{"compound": "Zn2SiO4 in the amorphous state", "system": "reaction Si-O + CH3OH → Si-OCH3 + H-O of one molecule with one Si-O bond, at one 1.66 Å bond picked for a low transition state and for a low product, with the attacked Si bonded to 4 O, and the leaving O to 1 Si and 2 Zn at angles of 125° and 130° to the bond", "method": "r2SCAN+rVV10", "remark": "a learned potential made the glass; other bonds change too; the highest of 2 saddles", "change in zero-point energy from the isolated gas molecule and empty glass to the transition state [eV]": 0.02}
{"compound": "Ga2O3 in the amorphous state", "system": "reaction Ga-O + H2 → Ga-H + H-O of one molecule with one Ga-O bond, attack on the Ga of one GaO4 unit, at a 1.78 Å bond selected for a low-lying TS and product, leaving O shared by 2 Ga at an angle of 140°", "method": "r2SCAN+rVV10", "remark": "a learned potential made the glass; reducing the cations instead may be far more favourable; the attacked bond doesn't fully break", "change in zero-point energy from the isolated gas molecule and empty glass to the transition state [eV]": 0.10}
{"compound": "amorphous SiOCN with 11% H (modelled as Si40O40N18C10H14)", "system": "reaction Si-C + HCl → Si-Cl + H-C of one molecule with one Si-C bond, at one 2.02 Å bond picked as typical, with the attacked Si bonded to 2 O and 2 C, and the leaving C to 4 Si at angles of 100°, 110° and 122° to the bond", "method": "r2SCAN+rVV10", "remark": "the glass is a bond-switching model; other bonds change too; the highest of 2 saddles", "change in zero-point energy from the isolated gas molecule and empty glass to the transition state [eV]": 0.11}